Computed values

[DFT-HSE06] amorphous HfO2 on amorphous InGaZn4O7, Ga atom (bonded to 3 O at 1.82 to 1.96 Å and 1 Zn at 2.40 Å; 2.0 Å from the defect's centre; 2.6 Å into the amorphous InGaZn4O7 from the interface) at an O vacancy (charge 0; 2.0 Å into the amorphous InGaZn4O7 from the interface) in a stack (remark: one small model of the interface; includes a wider rearrangement of the stack; atoms move off their sites): intrinsic-atomic-orbital (IAO) charge of Ga (ground state) = 0.33 e